hexagonal GaN (P63mc) with Ge substituting for 2.78% of the N atoms (1.2×10²¹ cm⁻³), periodically doped with neutral impurities, r2SCAN cell parameters from before doping, excluding SOC; LAK on r2SCAN geometries (remark: not checked against measurements; the valence band edge is ill-defined); computed mean energy of the third-lowest minority-spin impurity band in the gap (above the valence band edge) 1.43 eV; computed bottom of the third-lowest minority-spin impurity band in the gap (above the valence band edge) 1.31 eV; computed top of the third-lowest minority-spin impurity band in the gap (above the valence band edge) 1.61 eV; filling of the third-lowest minority-spin impurity band in the gap 13 %; share on Ge of the third-lowest minority-spin impurity band in the gap 31 %; share on Ge's neighbors of the third-lowest minority-spin impurity band in the gap 26 %
hexagonal GaN (P63mc) with Si substituting for 2.78% of the N atoms (1.2×10²¹ cm⁻³), periodically doped with neutral impurities, r2SCAN cell parameters from before doping, excluding SOC; HSE06 on r2SCAN geometries (remark: not checked against measurements; the valence band edge is ill-defined); computed mean energy of the third-lowest minority-spin impurity band in the gap (above the valence band edge) 1.74 eV; computed bottom of the third-lowest minority-spin impurity band in the gap (above the valence band edge) 1.69 eV; computed top of the third-lowest minority-spin impurity band in the gap (above the valence band edge) 1.90 eV; filling of the third-lowest minority-spin impurity band in the gap 25 %; share on Si of the third-lowest minority-spin impurity band in the gap 24 %; share on Si's neighbors of the third-lowest minority-spin impurity band in the gap 29 %
indium-doped 4H-SiC (P6_3mc) containing 3.0×10²¹ cm⁻³ of substitutional In_C (6.25% of that sublattice), dopants: neutral and periodic, site: hexagonal, neighbors: 4 Si, lattice: undoped r2SCAN, site symmetry: 3m, SOC: off; TASK on r2SCAN geometries (remark: not checked against measurements; another form is close in energy, and other methods may prefer it); computed mean energy of the third-lowest minority-spin impurity band in the gap (above the valence band edge) 2.70 eV; computed bottom of the third-lowest minority-spin impurity band in the gap (above the valence band edge) 2.18 eV; computed top of the third-lowest minority-spin impurity band in the gap (above the valence band edge) 3.46 eV; filling of the third-lowest minority-spin impurity band in the gap 44 %; share on In of the third-lowest minority-spin impurity band in the gap 31 %; share on In's neighbors of the third-lowest minority-spin impurity band in the gap 26 %